DFT results

Ni8Nb (100) in I4/mmm, 15.0 Å film by MACE-MPA-0 (machine-learned potential) => E_surf 2.42 J/m^2
BiTa3Cs4O12 in Im-3m by r²SCAN => calculated density 8.490 g cm⁻³, mean NN distance 2.218 Å, a 8.326 Å, average distance between Cs and its 12 nearest neighbours 2.944 Å
BaSn2O3 in C2/c, (110) surface, 10.0 Å film by HISS+SOC => ionization energy 4.55 eV
InPt9Ti2 in P4/mmm, neutral point defect V(Pt) (site 4 of 4), 24-atom cell by HSE12s => density of states within about 0.4 eV of the Fermi energy 0.338 states/eV per atom
LaOAt, Se substituting for O in a sheet, 1 in 8 by r²SCAN => electron affinity (EA) 2.91 eV
α-Ta2C in P-3m1, Rh substituting for Ta, 1 in 18 by r²SCAN+rVV10 => density of states within about 0.4 eV of the Fermi energy 0.308 states/eV per atom
SrScCuTe3 in P21/m, (010) surface, 6.3 Å film by HSE => theoretical smallest direct gap 1.279 eV
Ca3Pd4Bi2 in C2/m, (001) surface, 8.9 Å film by HSEsol+SOC (remark: doubtful: it includes the strain energy of another functional's geometry) => E_surf 0.79 J/m^2